Computed values

r2SCAN+rVV10 run on HgIn4Te2Se (P2/m) finished: DOS(E_F) (with SOC) = 0.38 per eV per atom
r2SCAN meta-GGA run on MnRh5Pd2 (I4/mmm) finished: g(E_F) = 1.32 per eV per atom
r2SCAN meta-GGA run on Cu2ZnSe3 (Cc) finished: E_form = -0.38 eV/atom
r2SCAN+rVV10 run on InSbSe (Pm), 121Sb Mössbauer effect finished: average Mössbauer isomer shift (IS) referenced to InSb = -2.30 mm/s
r2SCAN meta-GGA run on BaRhIrZn (R3m) finished: cell volume per atom = 23.4 Å^3/atom
r2SCAN meta-GGA run on Ba8PdPtAu2 (P2/m) finished: shear modulus = 7.7 GPa, elastic modulus = 20.4 GPa, ν = 0.33, crystallographic density D_x = 5.31 g cm⁻³, bulk modulus of elasticity = 19.7 GPa, universal elastic anisotropy (A_U) = 1.4
HSE06 hybrid DFT run on LiZnVF6 (P321) finished: maximum magnitude of the atomic-sphere moment μ(V) = 1.54 μ_B
r2SCAN+U run on LiVO2 (C2/m) finished: C46 = -13.5 GPa
r2SCAN meta-GGA run on TaMnP (P-62m) finished: E_form = -0.75 eV/atom
r2SCAN meta-GGA run on W3Mn3B4 (Amm2) finished: fractional change in magnetic moment per fractional change in volume = 1.98, bulk modulus of elasticity = 271 GPa
r2SCAN meta-GGA run on YMgPd4Ga2 (R-3m) finished: principal component of the electric field gradient at the gallium site = 5.73 ×10²¹ V/m², gallium electric field gradient (EFG) asymmetry parameter = 0.00, absolute value of the nuclear quadrupole coupling constant of gallium = 23.7 MHz, position of the highest-frequency peak in the gallium NQR spectrum = 11.8 MHz
r2SCAN+rVV10 run on C6H20N3O8P (P21) finished: O 2p orbital occupancy per atom = 5.0, centre of gravity of the occupied O 2p states with respect to the top of the valence band = -2.89 eV, N 2p orbital occupancy per atom = 3.7, centre of gravity of the occupied N 2p states with respect to the top of the valence band = -5.95 eV